tetragonal BiSrCs (space group P4/nmm), 2 GPa by HLE16 → strong-absorption edge at α = 10 × 10⁴ cm⁻¹ 2.473 eV, optical reflectivity at a wavelength of 589 nm 25.06 %, refractive index n (λ = 589 nm) 3.005, absorption index k at 589 nm 0.006, refractive index n (λ = 193 nm) 0.913, absorption index k at 193 nm 1.184
AsF3 (space group Ama2) by HSEsol → strong-absorption edge at α = 10 × 10⁴ cm⁻¹ 7.097 eV, absorption index k at 589 nm 0.000
tetragonal MgK<sub>2</sub>Cl<sub>2</sub>I<sub>2</sub> (space group I4/mmm), 0.5 GPa by PBEsol → strong-absorption edge at α = 10 × 10⁴ cm⁻¹ 5.014 eV, optical reflectivity at a wavelength of 589 nm 10.65 %, refractive index n (λ = 589 nm) 1.969, absorption index k at 589 nm 0.000, refractive index n (λ = 193 nm) 2.519, absorption index k at 193 nm 1.425
monoclinic HgCN<sub>2</sub> (space group P2<sub>1</sub>/c), -1.5% (001) biaxial strain by optPBE-vdW → strong-absorption edge at α = 10 × 10⁴ cm⁻¹ 2.900 eV, optical reflectivity at a wavelength of 589 nm 19.43 %, refractive index n (λ = 589 nm) 2.576, absorption index k at 589 nm 0.016, refractive index n (λ = 193 nm) 2.034, absorption index k at 193 nm 1.227